First-principles data

LiF2H (R-3m) | PBEsol | mean atomic volume: 8.4 A^3/atom
BaMg2LaCo (P4/mmm), neutral missing Co atom (V_Co), 30-atom supercell, referenced to the pure elements | r2SCAN | formation energy E_f: -0.25 eV
MgZrGa2 (P4/mmm) | SOGGA | density of states within about 0.4 eV of the Fermi energy: 0.333 states/eV per atom
La2PdZn (P21/m), (110) surface, 10.6 Å film | r2SCAN+SOC | workfunction: 3.78 eV
SrPdGe3 (I4mm), substitutional Au impurity at the Pd site (Au_Pd), 1 out of 5 | r2SCAN | lattice constant a: 4.521 angstrom | length of lattice vector c: 10.22 angstrom | average distance from the impurity site to the 5 nearest atoms: 2.601 angstrom | relative change in volume per atom: 1.030 %
BiO2 (dibismuth tetroxide) (P-1), substitutional Cr impurity at the Bi site (Cr_Bi) (6-fold site), 1 out of 12 | HSE06 | calculated widest gap in the density of states around E_F: 2.067 eV | calculated energy of the lowest unoccupied state relative to the highest occupied state: 2.067 eV | total spin magnetic moment of the cell: 1 μ_B | maximum local spin moment: 1.141 μ_B [experimental value: undoped BiO2 (monoclinic, C2/c): optical gap = 2.0 eV (powder, UV-Vis diffuse reflectance)]
Cu3P2O8 (R3), substitutional Sn impurity at the P site (Sn_P) (site 1 of 2), 1 out of 4 | HSE06 (remark: not the ground state) | calculated energy of the lowest unoccupied state relative to the highest occupied state: 0.000 eV | total spin magnetic moment of the cell: 5 μ_B | maximum local spin moment: 0.758 μ_B
A15 Cr3Rh (Pm-3n), substitutional Ni impurity at the Cr site (Ni_Cr), 1 out of 24 | HSE06 (remark: doubtful: the cells may differ in a second way, such as a distortion that only some of them made, so their differences needn't come from the stated change) | energy of substitution: -1.65 eV
In2ZrF6 (C2/m) | HSE12s | calculated band-gap energy: 3.84 eV
CoPdNi(001) slab (C2/m), 10.1 Å thick | HSE06 | workfunction: 4.06 eV
Fe8Si (I4/mmm), (101) surface, 9.3 Å film | HISS (remark: doubtful) | workfunction: 3.85 eV
MgNbCo2, thin (110)-oriented layer, approximately 11 Å thick, with In on the outermost Mg sites | HSEsol | total magnetic moment per atom: 0.46 μ_B/atom